DFT results

- ordered CaSe0.2S0.8 (space group C2/m), S monovacancy, 4i site at (0.4, 0, 0.1), under the growth conditions most favorable for the defect: r2SCAN with HSE06 band edges (remark: further charges may be stable) defect formation energy with E_F halfway between the VBM and CBM -0.54 eV
- MgGeTe2 (space group R-3m), F incorporated on the Te sublattice, growth conditions most conducive to defect formation: r2SCAN+rVV10 with HSE06 band edges defect formation energy with E_F halfway between the VBM and CBM 1.44 eV
- post-perovskite MgGeO3 (space group Cmcm), interstitial Ge, in the growth that favours it most: r2SCAN with HSE06 band edges (remark: further charges may be stable) defect formation energy with E_F halfway between the VBM and CBM 4.59 eV
- Ca2GeO4 (space group Pnma), N on O's site, site 4c at 0.41 0.25 0.26, in the growth that favours it most: r2SCAN with HSE06 band edges defect formation energy with E_F halfway between the VBM and CBM 2.83 eV
- polar orthorhombic hafnium oxide (space group Pca2_1), Au interstitial, growth conditions most conducive to defect formation: r2SCAN with HSE06 band edges (remark: further charges may be stable) defect formation energy with E_F halfway between the VBM and CBM 7.37 eV
- zinc-blende boron phosphide, Al incorporated on the B sublattice, growth conditions most conducive to defect formation: r2SCAN with HSE06 band edges defect formation energy with E_F halfway between the VBM and CBM 2.59 eV
- Al11O15N (space group P1), interstitial H, in the growth that favours it most: r2SCAN with HSE06 band edges (remark: further charges may be stable) defect formation energy with E_F halfway between the VBM and CBM 0.96 eV
- 3R-copper indium oxide, Cu monovacancy, growth conditions most conducive to defect formation: r2SCAN with HSE06 band edges defect formation energy with E_F halfway between the VBM and CBM 1.36 eV